Simulation summary

crystal, theory, remark, result, expt.
Nb₃Ga₂–H-terminated diamond(110) interface, r²SCAN with HSE06 band edges, this method failed its lab check, n-type SBH 4.90 eV; p-type SBH 0.39 eV, -
ErSb(100)/Y₂SiO₅(10-1), r²SCAN+rVV10 with HSE06 band edges, this method failed a lab check: a barrier's change between two metals on one substrate; 4f levels left out, n-type SBH 1.87 eV; p-type SBH 4.69 eV, -
Cu(111) on ZrO2(110) (polar orthorhombic hafnia structure), r²SCAN+rVV10 with HSE06 band edges, -, n-type SBH 2.25 eV, "Cu on ZrO2: Schottky barrier for electrons 3.25 eV (ALD film on (100) Si, internal photoemission)"
TiCo₃–SiGe(110) interface, r²SCAN with HSE06 band edges, this method failed its lab check, n-type SBH 0.63 eV; p-type SBH 0.40 eV, -
Ti(0001) on a ZnO(10−10) (wurtzite type) substrate, r²SCAN+rVV10 with HSE06 band edges, -, n-type SBH -0.17 eV, -
Rh(001) on a CaWO₄(112) (scheelite type) substrate, r²SCAN+rVV10 with HSE06 band edges, -, n-type SBH 1.68 eV, -
CoSi(110)/AgGaS₂(101), r²SCAN+rVV10 with HSE06 band edges, this method failed a lab check: a barrier's change between two metals on one substrate, n-type SBH 0.72 eV; p-type SBH 1.55 eV, -
NbC on Ge(110), r²SCAN with HSE06 band edges, this method failed its lab check, n-type SBH 0.48 eV; p-type SBH 0.18 eV, -